{"formula": "gaseous Ni(tmeda)ClF", "case": "tmeda: tetramethylethylenediamine", "xc": "ωB97X-D3(BJ)", "dipole moment μ [D]": 7.24}
{"formula": "bare Pt(111)", "case": "C atom (bonded to 3 H and C) of intact adsorbed acetic acid, coverage 0.94 per nm²", "xc": "r²SCAN ΔSCF on r²SCAN+rVV10 geometries", "remark": "not checked against measurements", "ΔBE_initial(C 1s) vs C bonded to 3 H and C in gas-phase AcOH (adsorbate-free surface WF added) [eV]": 1.37}
{"formula": "I-substituted ZnTe (F-43m, Te-site dopant fraction 6.25%, dopant concentration 1.1×10²¹ cm⁻³)", "case": "periodic doping, neutral charge state, lattice vectors held at pristine r2SCAN+rVV10 values, SOC off", "xc": "HSE06 on r²SCAN geometries", "remark": "this method missed its lab check", "optical bandgap increase with EF raised rigidly in the undoped host bands to give the same electron count [eV]": 0.815, "optical effective mass of the undoped host in the rigid-band approximation at the same electron concentration [mₑ]": 0.276, "unscreened plasma frequency ħω_p (rigid-band model of the undoped host, same electron density) [eV]": 2.35}
{"formula": "Zn2SiO4 (amorphous)", "case": "reaction Zn-O + HF → Zn-F + H-O of one molecule with one Zn-O bond, 3 typical bonds, averaged", "xc": "r²SCAN on r²SCAN+rVV10 geometries", "remark": "the same calculation in r2SCAN+rVV10 missed its lab check on reaction energies; a learned potential made the glass; the search is unsure in glasses with a metal; many such bonds gave no path; at some sites the attacked bond doesn't fully break", "energy of the product minus that of the free molecule plus the empty glass [eV]": 0.61}
{"formula": "hydroxylated α-cristobalite SiO2(101) (single silanols, 4.9 OH/nm²)", "case": "band of the Si-O stretch of OH bonded to Ir and Si (one mode per cell) at the reacting site after the step O-H* + Ir(EtCp)(cod) → O-Ir(cod)* + EtCpH (cod = 1,5-cyclooctadiene), 1.6 nm² surface cell", "xc": "GGA-PBEsol", "remark": "such values missed their lab check in r2SCAN+rVV10; another conformer than in r2SCAN+rVV10; the product may have lower forms", "harmonic wavenumber [cm-1]": 829}
{"formula": "reaction Ni(EtCp)2* → Ni(cyclo[C(CHCH3)CHCHCHCH])(EtCp)* + H* on Ni/Si-terminated NiSi(111) precovered with 2.6 N(CH3)2 per nm²", "case": "supercell area of 1.54 nm²", "xc": "harmonic transition-state theory on optB88-vdW//rev-vdW-DF2", "remark": "the same calculation in rev-vdW-DF2 missed its lab check on clean surfaces' barriers; may be too fast, as any rise to the separated fragments isn't counted", "log10 of the forward rate constant in s⁻¹ at 200 °C": 3.3, "log10 of the forward rate constant in s⁻¹ at 300 °C": 5.1, "log10 of the forward rate constant in s⁻¹ at 400 °C": 6.4}
{"formula": "reaction MoOCl4(g) + 7 SiHCl3(g) → MoSi2(s) + 4 SiCl4(g) + SiCl3OH(g) + 6 HCl(g)", "xc": "optB88-vdW//rev-vdW-DF2", "remark": "this method missed its lab check, putting depositions too far uphill", "E_elec(products) − E_elec(reactants) [eV]": 0.82, "Gibbs free energy of reaction at 200 °C and 1 bar partial pressure of each gas [eV]": -0.63, "Gibbs free energy of reaction at 300 °C and 1 bar partial pressure of each gas [eV]": -0.92, "Gibbs free energy of reaction at 400 °C and 1 bar partial pressure of each gas [eV]": -1.22}
{"formula": "adsorbed RhF on Rh(111) with preadsorbed Zn at 11.9 atoms/nm²", "case": "supercell area of 1.01 nm²", "xc": "rev-vdW-DF2", "nearest-neighbour Rh_ads–Zn_surf distance [Å]": 2.58, "shortest Rh_ads–Rh_surf distance [Å]": 2.65, "nearest-neighbour F_ads–Zn_surf distance [Å]": 1.97, "d(Rh–F) in the adsorbate [Å]": 2.16}
{"formula": "aqueous-phase rupture of the Si–O linkage by H2O in hafnium silicate modeled as the cluster SiF3-OHf(OH)3", "case": "model with 3 extra explicit waters, reacting associatively in pure water", "xc": "ωB97M-V/SMD//B3LYP-D4", "remark": "this method missed its lab check; the metal has fewer neighbors than in many solids, so may react far more easily than its film; the metal may hold too few waters; forms with a further bridge, which can be much lower, were left out", "gas-phase ΔEel part of the activation Gibbs energy at 25 °C [kJ/mol]": 30.6, "continuum solvation component of the Gibbs free energy barrier at 25 °C [kJ/mol]": 12.6, "ZPE contribution to ΔG‡ at 25 °C [kJ/mol]": -1.4, "thermal contribution to the activation enthalpy (excluding zero-point energy) at 25 °C [kJ/mol]": -2.9, "activation entropy term −TΔS‡ at 25 °C [kJ/mol]": 6.2}
{"formula": "Cd single atom on a free-standing 1H-MoTe2 monolayer with a single O-for-Te substitution in the top Te layer", "xc": "HSE06+rVV10 on r²SCAN+rVV10 geometries", "remark": "not checked against measurements", "ΔE‡ for downward passage through the sheet, relative to the landing site on the upper face [eV]": 2.74, "permeation barrier through the sheet from the lower side, relative to the adsorption site where the atom lands [eV]": 2.40}
{"formula": "2H-aluminum nitride", "case": "Sc incorporated on the Al sublattice paired with Ti incorporated on the Al sublattice, ground-state structure at each charge state q", "xc": "r²SCAN", "remark": "not checked against measurements", "charge-state +1 relaxation volume, Fermi level pinned to the valence band edge [Å³]": 9.9, "relaxation volume in charge state +1 with the Fermi level at the conduction band minimum [Å³]": 16.6, "formation energy shift per percent of tensile biaxial (001) strain, q = +1, at EF = EV [meV/%]": -171, "dE_f/dε for uniaxial stress ∥ [100] (ε > 0 in tension, q = +1, EF = E_VBM, min. over orientations) [meV/%]": -63, "max ∂E_form/∂ε for [100] uniaxial stress, tension positive, maximum taken over orientations, charge state q = +1, εF = VBM [meV/%]": -57}
{"formula": "WSe2 (2H polytype, P63/mmc) containing 5.0×10²⁰ Cl atoms per cm³ on 1.56% of its Se lattice sites", "case": "layered bulk, neutral dopants in a periodic supercell, undoped r2SCAN+rVV10 lattice parameters, without SOC", "xc": "LAK on r²SCAN+rVV10 geometries", "remark": "not checked against measurements", "doping-induced shift of the lowest majority-spin CBM sublevel [eV]": -0.104, "lowest majority-spin CBM sublevel spectral weight [%]": 48, "doping-induced shift of the second-lowest sublevel of the split conduction band edge (majority spin) [eV]": -0.034, "second-lowest split CB-edge level spectral weight, majority spin [%]": 41}
{"formula": "Sc on Hf's site near the interface of amorphous HfO2 on amorphous SiO2", "case": "0.0 Å into the amorphous HfO2 from interface 2, at a site bonded to 7 O", "xc": "HSE", "remark": "one site in one model; a metastable level; the glass itself may hold the carrier; involves a charge at which the stack's own anions bond to each other; this method missed its lab check; includes rebonding", "optical (vertical) transition level ε_opt(+1→0) with respect to the valence band maximum of amorphous HfO2 [eV]": 5.43, "structural relaxation energy after vertical charging, q = +1 to q = 0 [eV]": 4.57, "configuration coordinate displacement ΔQ for the +1/0 transition [amu^½ Å]": 5.9}
{"formula": "Nb dissolved interstitially in amorphous silicon nitride SiN:H with 20% H", "case": "averaged over cells with only the lowest-energy site of each counted", "xc": "r²SCAN+rVV10 on r²SCAN geometries", "remark": "not checked against measurements; the glass is a bond-switching model; the guest binds to a flaw of the glass in some cells; inside a band", "(3+/4+) level relative to the valence band maximum [eV]": -0.29}
{"formula": "ferroelectric Pca2_1 Hf0.5Zr0.5O2(111) film sandwiched between Ru(0001) electrodes under short-circuit conditions", "case": "6 cation planes thick, ordered alloy, hcp Ru strained to fit the film, single domain, polarization counted from cubic fluorite, with Ga in place of all the outermost cations and 1/2 O removed for each outermost cation at its top interface", "xc": "LDA on r²SCAN+rVV10 geometries", "remark": "not checked against measurements; an interface reacted", "up-minus-down polarization difference in n-type SBH, averaged over both electrodes [eV]": 0.15, "energy per unit area for upward polarization relative to downward [J/m^2]": -0.64}
{"formula": "Zn_Si near the interface of an a-SiO2 layer on a-InGaZnO4 (model #2)", "case": "d = 0.9 Å from interface 2 into a-SiO2, local coordination 4 × O", "xc": "TASK", "remark": "one site in one model; includes a wider rearrangement of the stack; not converged with the cell's size; the same calculation in HSE06 missed its lab check", "thermodynamic transition level ε(-1/-2) relative to the valence band maximum of amorphous InGaZnO4 [eV]": 0.20}
{"formula": "As2Se3 (amorphous)", "case": "one H2 molecule", "xc": "PBE0-D3(BJ) on r²SCAN+rVV10 geometries", "remark": "not checked against measurements; a learned potential made the glass; in some cells a lower path may be missing, or the top is approximate, as no saddle converged", "energy barrier for permeation from the gas phase to the highest saddle point on the most favourable path through the glass, median across 5 simulation cells [eV]": 0.39, "5-cell median of the bottleneck energy on the easiest diffusion path through the glass, relative to the most stable site [eV]": 0.53}
{"formula": "aminated monoclinic HfO2(001), with 3.8 bridging NH2 and 3.8 bridging OH per nm², then modified (added HCl: 5.7 per nm²)", "case": "recoil ejection of Cl from the surface, kick along the outward normal to the Cl atom, which has no covalent bonds to the surface and lies 0.08 Å below the highest atom, 1.06 nm² cell at 0 K", "xc": "PBEsol on r²SCAN geometries", "remark": "not checked against measurements; it's an ion on the surface but leaves neutral, so this includes moving an electron", "energy required to fully detach neutral Cl without re-optimisation of any atomic positions [eV]": 5.31}
{"formula": "titanium trialuminide", "sg": "I4/mmm, tetragonal", "case": "I hopping between interstitial positions, between jumps I replaces a lattice Al and forces it out, taken at the rate-limiting saddle for 3D migration, where I adjoins 5 Al and 4 Ti and host Al lies off the regular sites", "xc": "r²SCAN", "partial charge on iodine from Bader analysis [e]": -1.70, "I Bader volume [Å³]": 27.0}
{"formula": "Ru(0001), with a quarter layer of O in hcp hollows (2×2)", "case": "adsorbed product of the step WF6 → WF5* + F*, coverage 0.99 per nm²", "xc": "r²SCAN on r²SCAN+rVV10 geometries", "remark": "the product may have lower forms", "WF after adsorption [eV]": 5.87}
{"formula": "the reaction MoH2(Cp)* → MoH(Cp)* + H* on Si-terminated Mo5Si3(110)", "xc": "rev-vdW-DF2", "Mo–H distance in the transition state, breaking bond [Å]": 2.08, "absolute value of the transition-state imaginary frequency, frozen slab [cm-1]": 428, "q_Bader(ads) at the TS [e]": -0.12, "ΔZPE‡ (forward) [eV]": -0.05}
{"formula": "a-InGaZnO (In:Ga:Zn = 2:3:1)", "case": "In atom (bonded to 5 O; to 4 O without the defect; 2.72 Å from the defect) at interstitial H (charge -1; as a hydroxyl; nearest metals Ga at 2.5 Å, In at 2.6 Å, In at 2.7 Å, In at 3.0 Å and In at 3.2 Å)", "xc": "r²SCAN", "remark": "not checked against measurements; a learned potential made the glass; it may ionize in a larger cell; metals trap two of the electrons, and in HSE06 such forms are almost never as stable as charge +1; without the cell's charged background, about 0.2 eV higher per unit of positive charge; with the core hole its sign may differ", "In 1s XPS binding energy shift (initial-state approximation) referenced to the mean of all In sites in the defect-free film [eV]": -0.11, "initial-state ΔBE(In 1s) vs. the same atom without the defect [eV]": -0.20}
{"formula": "Ta(NtBu)(NEt2)3 adsorbed on bare β-Si3N4(0001)", "case": "molecularly adsorbed at 0.67 per nm²", "xc": "r²SCAN+rVV10", "remark": "the surface is metastable, as it has a lower form", "shortest interfacial Ta-N bond, adsorbate Ta to substrate N [Å]": 2.46, "shortest interfacial N-Si bond, adsorbate N to substrate Si [Å]": 1.86, "largest Δr(Ta–N) upon adsorption [Å]": 0.244, "largest Δr(C–N) upon adsorption [Å]": 0.062, "largest Δr(C–H) upon adsorption [Å]": -0.020}
{"formula": "SiH3Cl adsorbed on Co/Si-terminated CoSi(100) precovered with 1.9 (EtCp) per nm²", "case": "supercell area of 1.56 nm²", "xc": "optB88-vdW//rev-vdW-DF2", "remark": "the same calculation in rev-vdW-DF2 missed its lab check on clean surfaces; it may split as it lands", "energy of adsorption (negative = exothermic) [eV]": -1.61}
{"formula": "non-crystalline Ga-Zn oxide of metal composition Ga:Zn = 2:1", "case": "O atom (of a hydroxyl; neighbours Zn at 2.03 Å (which has 4 O), Ga at 2.09 Å (5 O), Zn at 2.09 Å (4 O); H at 0.973 Å; 0.97 Å from the defect) at interstitial H (charge +1; as a hydroxyl; nearest metals Ga at 2.3 Å, Zn at 2.5 Å, Zn at 2.5 Å, Ga at 2.9 Å and Ga at 3.1 Å)", "xc": "LAK on r²SCAN geometries", "remark": "such values missed their lab check; a learned potential made the glass", "electric quadrupole coupling constant C_Q of the O-17 nucleus [MHz]": -5.47, "η (EFG)": 0.48}
{"formula": "heavily bismuth-doped GaN (P63mc, 6.25% of the nitrogen replaced, 2.7×10²¹ dopant atoms/cm³)", "case": "neutral dopants in a periodic supercell, undoped r2SCAN lattice parameters, without SOC", "xc": "HSE06 on r²SCAN geometries", "remark": "not checked against measurements", "ratio of doped to pristine conduction band velocity where EF would lie with one electron per dopant, corrected for the array's zone folding": 0.95, "unfolded conduction-band spectral weight at the Fermi level expected for one electron per dopant [%]": 52, "Bi-derived fraction of the conduction band (CB) at the nominal Fermi level for one electron per impurity [%]": 0.5, "conduction-band character from the original atom on the dopant site before substitution, at the one-electron-per-dopant Fermi level [%]": 4.1}
{"formula": "non-crystalline Ga-Zn oxide of metal composition Ga:Zn = 1:2", "case": "O atom (of a hydroxyl; neighbours Ga at 1.90 Å (which has 4 O), Zn at 2.04 Å (4 O), Zn at 2.26 Å (5 O); H at 1.011 Å; 1.01 Å from the defect) at interstitial H (charge +1; as a hydroxyl; nearest metals Zn at 2.3 Å, Zn at 2.5 Å, Ga at 2.6 Å, Zn at 2.8 Å and Zn at 2.9 Å)", "xc": "LAK on r²SCAN geometries", "remark": "such values missed their lab check; a learned potential made the glass", "electric quadrupole coupling constant C_Q of the O-17 nucleus [MHz]": -4.25, "η (EFG)": 0.44}
{"formula": "non-crystalline Ga-Zn oxide of metal composition Ga:Zn = 1:5", "case": "O atom (bonded to 1 Ga and 3 Zn; 2.85 Å from the defect) at interstitial H (charge -1; as H on metal; nearest metals Zn at 1.6 Å, Ga at 2.6 Å, Zn at 2.7 Å, Zn at 3.0 Å and Ga at 3.0 Å)", "xc": "LAK on r²SCAN geometries", "remark": "such values missed their lab check; a learned potential made the glass; usually not the lowest form at this charge; includes a lasting rearrangement of the glass", "electric quadrupole coupling constant C_Q of the O-17 nucleus [MHz]": 2.82}
{"formula": "sinoite (disilicon dinitride oxide)", "case": "B incorporated on the Si sublattice paired with a N-on-O antisite, charge +1, spin 1/2, about C1 symmetry, nucleus: N with 1 N at 1.53 Å and 3 Si at 1.77 to 1.83 Å, 1.53 Å from the atom with the most spin", "xc": "r²SCAN on HSE06 geometries", "quadrupolar coupling constant CQ for nitrogen-14 [MHz]": 3.77, "Voronoi spin population of the atom [electrons]": 0.052}
{"formula": "rutile stannic oxide", "case": "Re incorporated on the Sn sublattice, charge +2, spin 1/2, about D2h symmetry, nucleus: Re with 6 O at 1.89 to 1.94 Å, part of the defect and with the most spin", "xc": "r²SCAN on HSE06 geometries", "remark": "transition-metal guests' couplings missed their lab check; the orbital term is left out, and may be large", "anisotropic ¹⁸⁷Re hyperfine constant b (A∥ = a + 2b) [MHz]": -211}
{"formula": "a-InGaZnO (In:Ga:Zn = 1:3:6)", "case": "O atom (neighbours Zn at 1.87 Å (which has 4 O), Zn at 1.91 Å (4 O), Zn at 1.92 Å (4 O)), melt-quench model no. 7, without defects, 1 eV smearing, energy calibration from the experimental ZnO peak position", "xc": "r²SCAN with a full core hole", "remark": "not checked against measurements; a learned potential made the glass", "oxygen K-edge photoabsorption cross section at peak 1 of 6 [Mb]": 0.79, "O K-edge absorption cross section at the 2nd of 6 peaks [Mb]": 0.84, "O K-edge XANES intensity at the top of peak 3 of 6 (as a cross section) [Mb]": 0.92, "photoabsorption cross-section σ at O K-edge peak 4 of 6 [Mb]": 0.51, "photoabsorption cross-section σ at O K-edge peak 5 of 6 [Mb]": 0.44, "photoabsorption cross-section σ at O K-edge peak 6 of 6 [Mb]": 0.45}
{"formula": "fourth intermediate in the aqueous cleavage of the Si-Si bond of SiH(NH2)2-SiH3 (a cluster model of silicon-rich nitride) by HF", "case": "3 further explicit waters, etchant at 1 mol/L, associative path; at this point: with the bond broken and a new group on the center", "xc": "ωB97M-V/SMD//B3LYP-D4", "IAO-derived charge of the silicon center [e]": 1.66, "leaving-silicon IAO charge [e]": -0.29}